First-principles data

Formula & Case & Theory & Remark & Result \\
\hline
normal-density amorphous SiO$_2$ generated by bond switching & one CO2 molecule, at the migration bottleneck of one glass model, inside a ring with 7 Si and 7 O members, centred 2.42 Å from the nearest atom before gas insertion, tightest contact 2.55 Å from guest C to host O & rev-vdW-DF2 on r2SCAN+rVV10 geometries & not checked against measurements; the glass is a bond-switching model & permeation activation energy E$_P$ (maximum along the most favorable pathway through the glass, measured from the free gas) 0.77 eV; E$_a$ for diffusion (highest transition state on the easiest route through the glass vs. the most stable site) 1.17 eV \\
Si(100)-(2×1) slab with one OH at the same end of every dimer in a row and one H at the opposite end & surface O atom (bonded to Si, and to Zr of the adsorbate; 0.1 Å above the adsorbate-free surface's top heavy atom) beside reacted ZrCp(NMe2)3 (turned into C11H24N3Zr (with H from the slab, on O)), adsorbate coverage of 0.85 per nm² & HSE06 ΔSCF on r2SCAN+rVV10 geometries & its lab check passed, but had no case like this; other products may be lower & BE(O 1s) relative to E$_{vac}$ of the surface prior to adsorption (single-line experimental calibration) 534.67 eV \\
dissociative electron capture by gaseous TaOCl to give TaO + Cl⁻ & - & CCSD(T)//ωB97X-D3(BJ) & not checked against measurements; a ground state's spin is unsure; lacks the spin-orbit correction & thermodynamic threshold (T = 0 K) 0.82 eV \\
non-crystalline In–Ga–Zn oxide with [In]:[Ga]:[Zn] = 2:1:2 & O atom (bonded to 1 In, 1 Ga and 1 Zn; 3.52 Å from the defect) at an O vacancy holding two H (charge +2; as one H on metal and a hydroxyl; the missing O was bonded to 2 In and 2 Zn; nearest metals In at 2.2 Å, In at 2.6 Å, Zn at 2.7 Å, Zn at 3.0 Å and In at 3.8 Å) & HSE06 on r2SCAN geometries & such values missed their lab check; a learned potential made the glass; the structure isn't a minimum in HSE06 & ¹⁷O quadrupole coupling C_Q (eQV_zz/h) 4.35 MHz \\
MoO$_2$F$_2$ + SiH$_4$ → Mo(SiH$_3$O)(OH)F$_2$ (addition, gas phase) & - & ωB97X-D3(BJ) & - & ΔS‡(298 K, 1 bar) relative to separated reactants on the singlet surface -145.9 J/(mol K); change in zero-point energy on going from the free reactants to the singlet transition state 0.7 kJ mol⁻¹ \\
the aqueous equilibrium [Al(NH2OH)(H2O)5]³⁺ ⇌ [Al(NH2OH)(OH)(H2O)4]²⁺ + H⁺ & ligand, in any protonation state: hydroxylamine & ωB97M-V/SMD//B3LYP-D4 with 12 explicit outer waters & this method missed its lab check; the method's mean absolute error on like measurements is 1.6 log units & −log K$_a$ at 25 °C 5.8; standard reaction Gibbs energy at 25 °C 33.1 kJ mol⁻¹ \\
4H-SiC & Si monovacancy paired with an O interstitial, 4H polytype, charge -1, spin 1/2, on the hexagonal site of Si, about Cs symmetry, nucleus: C with 4 Si at 1.88 to 1.90 Å, 2.87 Å from the atom with the most spin & PBEsol on HSE06 geometries & - & carbon-13 contact hyperfine coupling 8.85 MHz; ¹³C anisotropic hyperfine parameter b (A∥ = a + 2b) 2.61 MHz; net spin within the atom's Voronoi cell 0.026 electrons \\
interstitial Zn in phosphosilicate glass, one P to every eight Si & charge state q = +2, electron chemical potential at midgap, average over the cells' most stable sites & r2SCAN+rVV10 on r2SCAN geometries & not checked against measurements; the glass is a bond-switching model & insertion energy relative to bulk Zn 1.98 eV; formation energy with μ_Zn set to the energy of an isolated Zn atom 0.30 eV \\
one lithium atom on an unsupported 1H-MoS$_2$ monolayer with two neighbouring columns of sulfur removed & adatom at its adsorption site, supercell with 77 sheet atoms & r2SCAN+rVV10 & - & HOMO level, with the atom-side vacuum level as zero -5.27 eV; lowest unoccupied level relative to vacuum on the atom side -4.67 eV \\
host-atom diffusion in bulk Ru & - & rev-vdW-DF2 & the same calculation in r2SCAN missed its lab check & migration barrier of the Ru vacancy 2.32 eV; migration barrier of the Ru self-interstitial 0.18 eV \\
abstraction GaF$_3$(g) + CH$_3$(g) → GaF$_2$(g) + CH$_3$F(g) & - & CCSD(T)//ωB97X-D3(BJ) & the same calculation in ωB97M-V missed its lab check on activation energies; a large T1 diagnostic; its basis overbinds saddles with such heavy atoms, so the barrier is probably too low & enthalpy of the doublet transition state relative to the separated reactants at 298 K 132.8 kJ mol⁻¹ \\
the aqueous cleavage of the Si-Si bond of SiHF-Si on an edge of a ten-atom cage cut from silicon and capped with H, as on a (100) face (a cluster model of silicon) by OH⁻ & 3 further explicit waters, etchant at 1 mol/L, associative path & PBE0-D3(BJ)/SMD//B3LYP-D4 & this method missed its lab check; no saddle was found, so a constrained structure stands in for it & G(TS2) − G(separated reactants) for the Si–Si bond-breaking step at 25 °C -5.7 kJ mol⁻¹ \\